Crystal	Symmetry	Case	Functional	Remark	Result
Sn3Ni2	-	(0001)-oriented slab, roughly 11 Å in thickness, outermost Ni sites occupied by Co	SOGGA	-	E_vac − EF 4.0 eV
In3AuBa	Fmm2, #42	-	vdW-DF2	-	N(E) within ~0.4 eV of EF 0.440 states/eV per atom
CuPt7	Fm-3m, #225	Pb-for-Cu substitution, substitution level 1/4	optB86b-vdW	-	N(E) within ~0.4 eV of EF 1.131 states/eV per atom
RuLi3Na2O4	C2, #5	-	PBEsol+SOC	-	maximum local spin moment 2.110 Bohr magnetons; maximum magnitude of the site-projected orbital moment 0.082 Bohr magnetons
C14 Fe2Hf(10-10) surface	-	film thickness 12.6 Å	r2SCAN meta-GGA	-	surface formation energy 2.5 J/m2
VCoSrBaO6	F-43m, #216	-	r2SCAN meta-GGA	-	isotropic shear modulus μ (Hill approximation) 111.7 GPa; modulus of elasticity (Hill average) 278.9 GPa; highest zone-center phonon frequency of the computed cell 730.5 cm-1; isotropic Poisson ratio (VRH) 0.249; aggregate compressional wave velocity VP 7.288 km s⁻¹; transverse elastic wave velocity in the polycrystal 4.216 km s⁻¹
NbHf4C5	I4/m, #87	-	DFT (PBEsol)	without LO-TO splitting	maximum zone-center phonon frequency (no LO-TO splitting) 642 cm-1
Cs2MoBr6	Fm-3m	Se substituting for Br, 1 in 24	DFT (PBEsol)	-	N(E) within ~0.4 eV of EF 0.360 states/eV per atom; near-EF spin polarization 98.07 %; total magnetization of the cell 7 Bohr magnetons; maximum local spin moment 1.551 Bohr magnetons